Crystal & Symmetry & Method & Result & expt. \\
\hline
YB3O6 & Ibam & HSE06 & calculated minimum direct energy gap 7.20 eV & - \\
monoclinic CaO$_{2}$ & C2/c & HSE06 & calculated minimum direct energy gap 5.84 eV & - \\
monoclinic SiTeSe & C2/m & HSE06 & calculated minimum direct energy gap 1.75 eV; calculated energy gap including spin-orbit interaction 1.52 eV & - \\
trigonal LiGaSe$_{2}$ & P3m1 & HSE06 & calculated minimum direct energy gap 0.99 eV & LiGaSe2 (Pna21): band gap = 3.57 eV \\